Calculated properties

| Compound | Space group | System | Functional | Vertical relaxation of surface gold (negative towards the centre of the slab) [angstrom] |
|---|---|---|---|---|
| MgPd4Au3 | I4/mmm | (101) surface, ending in half a plane of Au over Pd, Au, Pd and Mg | r²SCAN | -0.17 |